formula	system	method	remark	O 1s BE shift (initial state only) vs. mean O BE of the defect-free film [eV]	O 1s binding energy shift in the initial-state approximation, relative to the same atom without the defect [eV]
amorphous In-Ga oxide (In:Ga = 1:1)	O atom (bonded to 2 In and 2 Ga; 3.66 Å from the defect) at an O vacancy holding one H (charge +1; as H on metal; the missing O was bonded to 2 In and 2 Ga; nearest metals Ga at 1.6 Å, In at 2.2 Å, In at 2.3 Å, Ga at 2.6 Å and Ga at 3.6 Å)	r2SCAN meta-GGA	not checked against measurements; a learned potential made the glass; without the cell's charged background, about 0.2 eV higher per unit of positive charge; with the core hole its sign may differ	-0.12	-0.03